SrAl2ThO6 (space group #51) by DFT-r2SCAN => calculated band gap 4.65 eV
Mn3Ti3O8 (space group #96) by r2SCAN+U => energy of formation -2.73 eV/atom
CdSb4Te7 (space group #164) by optB86b-vdW => energy of formation -0.15 eV/atom
K2PdC2 (space group #164) by DFT-PBEsol => share of the other modes' expansion at 300 K that stiffening modes cancel, by PBEsol 1 %
SrPbScOsO6 (space group #8) by DFT-r2SCAN => net moment 0.00 μB/atom
KBi2CdO6 (space group #2) by r2SCAN+rVV10 => bulk modulus 43 GPa
Ta2Mo2Fe3 (space group #191) by DFT-r2SCAN => volume 14.3 Å³/atom
BaSrCe2O6 (space group #31) by DFT-r2SCAN => energy of formation -3.42 eV/atom
RbAl(SeO4)2 (space group #12) by DFT-HSE06 => calculated least direct gap 5.88 eV
KZn4As3 (space group #166) by r2SCAN+rVV10 => density 5.09 g/cm³, cohesive energy 2.47 eV/atom
NaY2CuS4 (space group #63) by DFT-r2SCAN => net moment 0.00 μB/atom
TbMnMoO6 (space group #12) by r2SCAN+U => energy of formation -2.45 eV/atom
CaO2 (space group C2/c) by r2SCAN+rVV10 => volume 12.2 Å³/atom
Gd2Pt2Zn (space group #65) by DFT-r2SCAN => calculated band gap 0.00 eV
Mn3O(OH)5 (space group #1) by r2SCAN+U+rVV10 => density 3.65 g/cm³
EuTaWO6 (space group #99) by DFT-PBEsol => energy to lift an f electron into the empty bands, in the Hubbard-I limit 1.6 eV